Simulation summary

DFT (PBE) gives SnGe2N4 (I-42d) an energy of mixing from Sn3N4 and Ge3N4 in the I-43d structure of 11.93 meV/atom.